DFT results

DFT (LDA) run on Na2H2I3Br (Fmm2, no. 42) (remark: doubtful) finished: mh* (harmonic average over directions) = 0.659 m0
DFT (PBEsol) run on IrAlS (Pmn21, no. 31) finished: mh* (harmonic average over directions) = 0.436 m0, Hill-averaged shear modulus GH = 81.01 GPa, Young's modulus (Voigt–Reuss–Hill average) = 206.7 GPa, Voigt-Reuss-Hill Poisson ratio ν_VRH = 0.276, polycrystalline longitudinal sound velocity = 5.477 km s⁻¹
DFT (PBEsol) run on Ba3Ca3Bi2SbH3 (R32, no. 155) finished: mh* (harmonic average over directions) = 0.721 m0, Hill-averaged shear modulus GH = 16.68 GPa, Young's modulus (Voigt–Reuss–Hill average) = 43.06 GPa, maximum zone-centre vibrational frequency of the computational cell = 843.5 cm^-1, alloy formation enthalpy from the P-6m2 parent compounds BaCaBiH and BaCaSbH = 0.514 meV per atom, Voigt-Reuss-Hill Poisson ratio ν_VRH = 0.291
DFT (r2SCAN) run on Sr4ZnCdP2As2 (Pm, no. 6) finished: mh* (harmonic average over directions) = 0.203 m0, maximum zone-centre vibrational frequency of the computational cell = 345.1 cm^-1
TASK run on Cs2ThBr2I4 (C2/m, no. 12) (remark: doubtful) finished: mh* (harmonic average over directions) = 2.348 m0
WC run on Li2HgSiTe4 (I-42m, no. 121) (remark: doubtful) finished: mh* (harmonic average over directions) = 0.966 m0
DFT (PBEsol) run on Sn3P4 (P-43m, no. 215) finished: mh* (harmonic average over directions) = 0.373 m0, Hill-averaged shear modulus GH = 29.31 GPa, Young's modulus (Voigt–Reuss–Hill average) = 71.74 GPa, elastic constant C11 = 69.54 GPa, elastic constant C12 = 30.21 GPa
DFT (r2SCAN) run on Be3ZnSeTe3 (Pm, no. 6) finished: mh* (harmonic average over directions) = 0.300 m0
DFT (r2SCAN) run on ScInZnSe3 (Cmcm) finished: mh* (harmonic average over directions) = 0.786 m0
DFT (LDA) run on Ca2SnSe3 (P-3m1, no. 164) finished: mh* (harmonic average over directions) = 0.333 m0
DFT (PBEsol) run on K3Lu3SeS5 (P31m, no. 157) finished: mh* (harmonic average over directions) = 0.462 m0, Hill-averaged shear modulus GH = 27.82 GPa, Young's modulus (Voigt–Reuss–Hill average) = 69.50 GPa, maximum zone-centre vibrational frequency of the computational cell = 270.5 cm^-1, alloy formation enthalpy from the P-3m1 parent compounds KLuSe2 and KLuS2 = 2.982 meV per atom, Voigt-Reuss-Hill Poisson ratio ν_VRH = 0.249
rVV10 run on CaPb2Br5Cl (Cm) (remark: doubtful) finished: mh* (harmonic average over directions) = 2.760 m0
DFT (PBEsol) run on LiAgTe (Cmme, no. 67) finished: mh* (harmonic average over directions) = 0.486 m0
r²SCAN+rVV10 run on PbPtO4 (I41md, no. 109) (remark: doubtful) finished: mh* (harmonic average over directions) = 2.392 m0
DFT (PBEsol) run on Pt2Cl5F3 (Cm, no. 8) (remark: doubtful) finished: mh* (harmonic average over directions) = 2.224 m0
hybrid DFT (HSE06) run on BeAg2TiSe4 (I-4) (remark: doubtful) finished: mh* (harmonic average over directions) = 1.181 m0
DFT (PBEsol) run on CsRbHOF (Cm, no. 8) (remark: doubtful) finished: mh* (harmonic average over directions) = 1.419 m0
AK13 run on YCuSe2 (C2/m, no. 12) finished: mh* (harmonic average over directions) = 0.674 m0
DFT (LDA) run on BaSrPdPtH8 (Cm, no. 8) finished: mh* (harmonic average over directions) = 0.602 m0
DFT (PBEsol) run on FrPb2F5 (I4/mmm, no. 139) finished: mh* (harmonic average over directions) = 0.754 m0, elastic constant C11 = 91.30 GPa, elastic constant C12 = 42.80 GPa, elastic constant C13 = 4.80 GPa, elastic constant C33 = 24.10 GPa
DFT (PBEsol) run on Al2Ga2As3Sb (Amm2, no. 38) finished: mh* (harmonic average over directions) = 0.115 m0, Hill-averaged shear modulus GH = 37.34 GPa, Young's modulus (Voigt–Reuss–Hill average) = 93.96 GPa, maximum zone-centre vibrational frequency of the computational cell = 362.4 cm^-1, Voigt-Reuss-Hill Poisson ratio ν_VRH = 0.258, theoretical Vickers hardness (Hv, empirical model) = 5.638 GPa
r²SCAN+D3(BJ)-ATM run on CuAl3P2Se2 (P-4m2, no. 115) finished: mh* (harmonic average over directions) = 0.665 m0
mBJ run on CaPb2I6 (C2/m, no. 12) finished: mh* (harmonic average over directions) = 0.911 m0
revTPSS run on TiSi4C5 (I-4) (remark: doubtful) finished: mh* (harmonic average over directions) = 1.240 m0